DFT results

* In2GaP2As [I-4m2, no. 119], -1.5% biaxial strain in the (001) plane: DFT-LDA V/N 23.8 A^3/atom
* Al2NP [Pmn2_1, no. 31], +3% biaxial strain in the (001) plane: evGW0@r2SCAN calculated lowest direct bandgap 1.498 eV
* InGaSSe2 [Cc]: DFT-LDA (remark: doubtful: it includes the strain energy of another functional's geometry) enthalpy of mixing ΔH_mix from the Imm2 end members Ga2SSe2 and In2SSe2 -1.783 meV per atom
* SnGe3Si8 [P3m1, no. 156]: TASK electron effective mass m* 0.29 m0